Calculated properties

potassium silver cadmium sulfide KAgCdS<sub>2</sub> [P2/c], Ag<sub>Cd</sub><sup>0</sup> center, 30-atom host supercell by DFT (PBEsol) => net spin magnetization integrated over the cell 0.990 μ_B, maximum local spin moment 0.184 μ_B
Br1 I1 Pb1 [Pnma], In<sub>Pb</sub> center, sublattice concentration 1/8 by r2SCAN+rVV10 => net spin magnetization integrated over the cell 1 μ_B, maximum local spin moment 0.327 μ_B
Br4 Nb1 O1 Rb1 [C2], Sr<sub>Rb</sub> center, sublattice concentration 1/4 by rVV10 => net spin magnetization integrated over the cell 0.999 μ_B, maximum local spin moment 0.220 μ_B
rubidium strontium antimonide RbSrSb [P4/nmm], Si<sub>Sb</sub> center, sublattice concentration 1/8 by AM05 => net spin magnetization integrated over the cell 1 μ_B, maximum local spin moment 0.530 μ_B
zinc peroxide [Pa-3], Re<sub>Zn</sub> center, sublattice concentration 1/8 by DFT (PBEsol) => net spin magnetization integrated over the cell 7 μ_B, maximum local spin moment 0.654 μ_B
calcium yttrium selenide CaY<sub>2</sub>Se<sub>4</sub> [P2/m], V<sub>Se</sub><sup>0</sup> center (5-fold site), 28-atom host supercell by r2SCAN+D3(BJ) => net spin magnetization integrated over the cell 0.000 μ_B, maximum local spin moment 0.042 μ_B
pentavanadium octasulfide [C2/m], Lu<sub>V</sub> center (site 3 of 3), sublattice concentration 1/10 by HISS => net spin magnetization integrated over the cell 16 μ_B, maximum local spin moment 1.935 μ_B
At6 Fr2 Li1 Y1 [I4/mmm], Te<sub>At</sub> center, sublattice concentration 1/18 by DFT (PBEsol) (remark: doubtful: the cell isn't fully relaxed) => net spin magnetization integrated over the cell 0.500 μ_B, maximum local spin moment 0.179 μ_B
ordered Zr<sub>0.5</sub>Ti<sub>0.5</sub>VN<sub>2</sub> [R3m], Ni<sub>V</sub> center (site 1 of 4), 25% Ni substitution by hybrid DFT (HSE06) (remark: doubtful: the cells may be in different spin or electronic states, so their differences needn't come from the stated change) => net spin magnetization integrated over the cell 6.526 μ_B
akimotoite (MgSiO3) [R-3], Mo substituting for Mg, 1 in 8 by PBEsol+U => net spin magnetization integrated over the cell 2 μ_B, maximum local spin moment 1.059 μ_B
ε-vanadyl phosphate [Cc], Si<sub>P</sub> center, sublattice concentration 1/4 by BLYP+U => net spin magnetization integrated over the cell 0.998 μ_B, maximum local spin moment 0.099 μ_B
RbAlPH [P63mc], Sn substituting for P, 1 in 18 by r2SCAN+rVV10 => net spin magnetization integrated over the cell 1 μ_B, maximum local spin moment 0.251 μ_B
Ti2Fe3Sb2 [R3m], neutral H interstitial, 28-atom cell by mBJ (remark: doubtful: the run may have ended in a false, metastable or unconverged electronic or spin state) => net spin magnetization integrated over the cell 12.96 μ_B, maximum local spin moment 2.201 μ_B
open-framework silicon (Si24), W<sub>Si</sub> center (site 2 of 3), sublattice concentration 1/36 by DFT (LDA) => net spin magnetization integrated over the cell 1.998 μ_B, maximum local spin moment 1.125 μ_B
magnesium niobium oxide Mg<sub>3</sub>Nb<sub>6</sub>O<sub>11</sub> [P-3m1], Co<sub>Nb</sub> center, sublattice concentration 1/12 by PBEsol+U => net spin magnetization integrated over the cell 2.002 μ_B, maximum local spin moment 2.176 μ_B
silicon pyrophosphate [P2<sub>1</sub>/c], In<sub>Si</sub> center, sublattice concentration 1/4 by DFT (PBEsol) => net spin magnetization integrated over the cell 0.940 μ_B, maximum local spin moment 0.091 μ_B
delafossite YCuO2 [R-3m], W substituting for Cu, 1 in 13 by BLYP => net spin magnetization integrated over the cell 0.999 μ_B, maximum local spin moment 0.570 μ_B
scheelite-type zirconium silicate, Sb<sub>Si</sub> center, sublattice concentration 1/8 by r2SCAN+rVV10 => net spin magnetization integrated over the cell 1 μ_B, maximum local spin moment 0.179 μ_B
hexagonal InGaO3 [P63/mmc], Re substituting for Ga, 25% Re by hybrid DFT (HSE06) (remark: doubtful: the moment doesn't fit the electron count, so bands are partly filled on this k-mesh) => net spin magnetization integrated over the cell 0.625 μ_B, maximum local spin moment 0.460 μ_B
Np4SO3 [Pm-3m], Ta substituting for Np (next to 4 O and 2 S), 6.25% Ta by DFT (r2SCAN) => net spin magnetization integrated over the cell 54.55 μ_B, maximum local spin moment 3.891 μ_B
lutetium fluoride [Pm-3m], F<sub>i</sub><sup>0</sup> center, 32-atom host supercell by r2SCAN+D3(BJ) => net spin magnetization integrated over the cell 1 μ_B, maximum local spin moment 0.485 μ_B
Cs2PbSn2Te4 [C2/m], neutral Sn-on-Te antisite (5-fold site), 27-atom cell by DFT (LDA) (remark: doubtful: the moment doesn't fit the electron count, so bands are partly filled on this k-mesh) => net spin magnetization integrated over the cell 1.151 μ_B, maximum local spin moment 0.486 μ_B
Br2 Cl1 Sc2 [C2/m], Sc<sub>i</sub><sup>0</sup> center, 30-atom host supercell by rVV10 (remark: doubtful) => net spin magnetization integrated over the cell 0.362 μ_B, maximum local spin moment 0.025 μ_B
Fe1 O6 Ra1 Te1 [P312], F<sub>i</sub><sup>0</sup> center, 27-atom host supercell by SOGGA11 => net spin magnetization integrated over the cell 7 μ_B, maximum local spin moment 1.876 μ_B